First-principles data

Q: What does r²SCAN give for tetragonal CrIr$_{3}$ZnGa in P4/nmm?
A: The crystal density is 15.47 g/cm3, the energy above the convex hull of competing phases is 15 meV per atom, the cohesive energy is 5.19 eV atom⁻¹ and the Fermi-level density of states is 0.29 per eV per atom.

Q: What does r²SCAN give for Th2VS5 in Pbam?
A: The crystal density is 6.80 g/cm3 and the cohesive energy is 5.87 eV atom⁻¹.

Q: What does r2SCAN+U give for orthorhombic CsNiInF$_{6}$ in Imma?
A: The crystal density is 4.57 g/cm3 and the energy above the convex hull of competing phases is -7 meV per atom.

Task: estimate the r²SCAN result for hexagonal CsKFe$_{4}$O$_{7}$ in P6$_{3}$mc.
Answer: crystal density 4.22 g/cm3, energy above the convex hull of competing phases 38 meV per atom and cohesive energy 4.79 eV atom⁻¹